{"formula": "Rb2TeSeS4", "sg": "P1, triclinic", "xc": "PBEsol", "bulk modulus [GPa]": 16}
{"formula": "palladium platinum germanide Pd5PtGe3", "sg": "Amm2, orthorhombic", "xc": "PBEsol", "density of states within about 0.4 eV of the Fermi level [states/eV per atom]": 0.233, "shear modulus (Hill average) [GPa]": 47.12, "Young's modulus (Hill average) [GPa]": 130.4, "highest zone-centre vibration of the computed cell [cm⁻¹]": 243.0, "energy of mixing from Pt2Ge and Pd2Ge in the P-62m structure [meV/atom]": -15.14, "Poisson's ratio (Hill average)": 0.383}
{"formula": "vanadium selenide V5Se4", "sg": "I4/m, tetragonal", "case": "Si at the vanadium position (12-fold site), 10% Si", "xc": "r2SCAN", "lattice constant a [Å]": 9.579, "lattice constant c [Å]": 3.395, "mean distance from the doped site to its 12 nearest neighbours [Å]": 2.569, "change in volume per atom [%]": 8.628}
{"formula": "Sn4S6SeTe", "sg": "P3m1, trigonal", "xc": "LDA", "density of states within about 0.4 eV of the Fermi level [states/eV per atom]": 0.173}
{"formula": "PtTeCl2", "sg": "P21/m", "case": "Bi substituting for Pt, 1 in 8", "xc": "r2SCAN", "net spin moment of the cell [μB]": 1, "largest spin moment on one atom [μB]": 0.368}
{"formula": "Al3NiRh2Zr2Hf", "sg": "Amm2, orthorhombic", "xc": "MACE-MPA-0 (machine-learned potential)", "bulk modulus [GPa]": 148}
{"formula": "YAlO2S", "sg": "P4mm", "case": "Ca substituting for Y, 25% Ca", "xc": "r2SCAN", "computed widest gap near the Fermi level [eV]": 4.091, "computed gap between filled and empty levels [eV]": 0.000}
{"formula": "Fr2HCl", "sg": "R-3m, rhombohedral", "case": "(11-20) slab, 14.2 Å film", "xc": "GAM", "electron affinity [eV]": 1.11}
{"formula": "zirconium vanadium germanide ZrVGe", "sg": "I4/mmm, tetragonal", "case": "(001) slab, 7.2 Å film", "xc": "vdW-DF-C09", "density of states within about 0.2 eV of the Fermi level [states/eV per atom]": 0.844}
{"formula": "K2AgCuTe2", "sg": "P-6m2", "case": "Ba substituting for K, 1 in 8", "xc": "HSE06", "computed widest gap near the Fermi level [eV]": 1.222, "computed gap between filled and empty levels [eV]": 0.000}
{"formula": "scandium silver cobalt fluoride ScAg2CoF7", "sg": "Imma, orthorhombic", "case": "O at the F position (next to 1 Sc), 1 in 28", "xc": "r2SCAN", "remark": "not the ground state", "net spin moment of the cell [μB]": 13, "largest spin moment on one atom [μB]": 2.839}
{"formula": "sodium titanium nickel sulfide Na2TiNi2S4", "sg": "C2/m, monoclinic", "xc": "r2SCAN", "remark": "without LO-TO splitting", "highest zone-center phonon frequency [cm⁻¹]": 350}